First-principles data

## lead monoxide (space group P4/nmm)
r²SCAN, of the electrons alone, at long wavelengths results
index of refraction: 2.358
birefringence: 0.084
experiment: refractive index 2.61 (litharge, average index), size of the birefringence 0.13 (litharge, at 671 nm, ordinary minus extraordinary index, Li light)

## Pb3GeS4 (space group P-1)
r²SCAN, of the electrons alone, at long wavelengths results
index of refraction: 3.238
birefringence: 0.179

## tetragonal double perovskite barium yttrium tantalate
r²SCAN, of the electrons alone, at long wavelengths results
index of refraction: 2.065
birefringence: 0.009

## cubic potassium tetrahydroborate (space group F-43m)
r²SCAN, of the electrons alone, at long wavelengths results
index of refraction: 1.508
birefringence: 0.000
experiment: refractive index 1.494 (cubic, at 589 nm)

## TiPN₃ (space group Pmc2₁)
r²SCAN, of the electrons alone, at long wavelengths results
index of refraction: 2.639
birefringence: 0.473

## KAcO₂ (space group I4₁/amd)
r²SCAN, of the electrons alone, at long wavelengths results
index of refraction: 1.871
birefringence: 0.032

## delafossite YCuO2 (space group R-3m)
r²SCAN, of the electrons alone, at long wavelengths results
index of refraction: 2.150
birefringence: 0.157

## NaMg₂Se₂Cl (space group Cmc2₁)
r²SCAN, of the electrons alone, at long wavelengths results
index of refraction: 1.851
birefringence: 0.101

## ThSe2 (space group P21/m)
r²SCAN, of the electrons alone, at long wavelengths results
index of refraction: 3.168
birefringence: 0.024

## Zr3SiO8 (space group I-42m)
r²SCAN, of the electrons alone, at long wavelengths results
index of refraction: 2.149
birefringence: 0.069

## Ba₃Ga₃Ge₂TaO₁₄ (space group P321)
r²SCAN, of the electrons alone, at long wavelengths results
index of refraction: 1.855
birefringence: 0.041

## Li₂BiInS₄ (space group Imma)
r²SCAN, of the electrons alone, at long wavelengths results
index of refraction: 2.717
birefringence: 0.122